Relaxed structures from a DFT study of MoOCl4 adsorbed on Si-terminated tetragonal MoSi2(112) precovered with 16.9 Si per nm²

They can include metastable forms and reference structures, such as a clean host or a free molecule. Learned potentials proposed many of the starting structures, and made any amorphous part.

A slab (Cl4Mo25OSi81, net moment 1 μB), relaxed in rev-vdW-DF2 with the first 48 atoms held:
111
Lattice="12.8556 0 0 -3.222 9.6417 0 0 0 30" pbc="T T F"
Si 3.178 3.18 6
Si 9.606 3.18 6
Si -0.039 6.394 6
Si 6.389 6.394 6
Si 3.172 9.608 6
Si 9.6 9.608 6
Si 5.609 2.397 6.673
Si 12.036 2.397 6.673
Si 2.392 5.611 6.673
Si 8.82 5.611 6.673
Si -0.825 8.825 6.673
Si 5.603 8.825 6.673
Mo 1.581 1.583 7.321
Mo 8.009 1.583 7.321
Mo 4.793 4.797 7.321
Mo 11.22 4.797 7.321
Mo 1.576 8.011 7.321
Mo 8.004 8.011 7.321
Si 3.982 0.769 7.968
Si 10.41 0.769 7.968
Si 0.765 3.983 7.968
Si 7.193 3.983 7.968
Si 3.977 7.197 7.968
Si 10.404 7.197 7.968
Si 3.196 3.199 8.641
Si 9.624 3.199 8.641
Si -0.02 6.413 8.641
Si 6.407 6.413 8.641
Si 3.191 9.627 8.641
Si 9.619 9.627 8.641
Mo 5.597 2.385 9.289
Mo 12.024 2.385 9.289
Mo 2.38 5.599 9.289
Mo 8.808 5.599 9.289
Mo -0.836 8.813 9.289
Mo 5.591 8.813 9.289
Si 1.57 1.571 9.937
Si 7.997 1.571 9.937
Si 4.781 4.785 9.937
Si 11.209 4.785 9.937
Si 1.564 7.999 9.937
Si 7.992 7.999 9.937
Si 4 0.787 10.609
Si 10.428 0.787 10.609
Si 0.784 4.001 10.609
Si 7.212 4.001 10.609
Si 3.995 7.215 10.609
Si 10.423 7.215 10.609
Mo 3.19 3.189 11.316
Mo 9.6 3.186 11.253
Mo -0.008 6.388 11.301
Mo 6.409 6.416 11.322
Mo 3.16 9.628 11.28
Mo 9.626 9.629 11.275
Si 5.574 2.409 11.909
Si 12.013 2.404 11.886
Si 2.385 5.603 11.901
Si -0.813 8.784 11.903
Si 5.588 8.82 11.93
Si 8.836 5.571 11.994
Si 1.602 1.593 12.496
Si 1.627 7.98 12.531
Si 8.01 8.073 12.473
Si 7.984 1.592 12.603
Si 4.801 4.824 12.658
Si 11.175 4.8 12.7
Mo 10.387 0.847 13.181
Mo -2.354 7.261 13.21
Mo 3.995 7.254 13.208
Mo 4.051 0.726 13.305
Mo 0.806 3.939 13.28
Mo 7.131 3.966 13.252
Si 9.495 3.191 13.76
Si 6.805 6.351 13.829
Si 3.175 9.543 13.785
Si 9.427 9.571 13.833
Si 3.198 3.132 13.895
Si 0.034 6.415 13.86
Si 2.761 5.379 14.496
Si -1.186 9.258 14.465
Si 11.633 2.957 14.569
Si 6.013 2.119 14.662
Si 5.431 9.459 14.696
Si 8.715 7.334 15.031
Si 1.113 1.994 15.123
Si 1.061 8.373 15.132
Si 5.33 6.905 15.534
Si 7.774 9.576 15.601
Si 8.317 3.729 15.726
Si -1.645 6.489 15.688
Si 3.4 1.529 15.834
Si 6.05 4.637 15.75
Si 0.377 4.863 15.808
Si 3.126 7.587 16.017
Si 3.985 3.754 16.533
Si -0.871 8.54 16.683
Si 7.149 2.047 16.825
Si -0.349 1.163 16.922
Si 9.958 4.877 16.891
Si 4.522 9.407 16.933
Si -1.11 3.373 16.954
Si 2.375 5.496 16.953
Si 6.47 8.052 17.22
Si 8.737 7.335 17.431
O 8.957 5.703 18.051
Mo 7.151 4.223 18.181
Si -2.591 9.072 18.321
Cl 4.865 3.207 18.63
Cl 8.944 2.558 18.67
Cl 5.703 6.304 18.651
Cl 7.255 4.408 20.521
